{"formula": "wurtzite gallium(III) nitride", "sg": "P6_3mc", "case": "pair made of a H interstitial and a vacancy on the N sublattice (H_i–V_N), charge +1, spin 1/2, about Cs symmetry, nucleus: Ga with 3 N at 1.91 to 1.95 Å, with the most spin, mean of 2 alike", "xc": "DD-PBE0 on HSE06 geometries", "remark": "this charge is never the stable one", "CQ(⁶⁹Ga) [MHz]": 51.5, "spin density integrated over the atom's Voronoi cell [electrons]": 0.216}
{"formula": "β-Ga2O3", "sg": "C2/m", "case": "interstitial O next to interstitial O, charge -1, spin 1/2, about Ci symmetry, nucleus: Ga with 6 O at 1.92 to 2.08 Å, 4.4 Å from the atom with the most spin, mean of 2 alike", "xc": "r2SCAN on HSE06 geometries", "remark": "this charge is never the stable one", "CQ(⁶⁹Ga) [MHz]": 10.5, "spin density integrated over the atom's Voronoi cell [electrons]": 0.002}
{"formula": "IGZO", "sg": "P2/m", "case": "pair made of a vacancy on the In sublattice and Zn-site Al (V_In–Al_Zn), Ga and Zn ordered in rows, charge -1, spin 1/2, on the In site with 6 O at a mean 2.19 Å, about Cs symmetry, nucleus: Ga with 5 O at 1.87 to 2.17 Å, 3.7 Å from the atom with the most spin, mean of 2 alike", "xc": "r2SCAN on HSE06 geometries", "CQ(⁶⁹Ga) [MHz]": 8.80, "spin density integrated over the atom's Voronoi cell [electrons]": -0.001}